Calculated properties

When a (1 0 1)-oriented Sc5Ru4Ga surface (P4/mmm, #123) (9.4 Å thick) is calculated with DFT-PBEsol, the surface energy is 2.25 J/m2.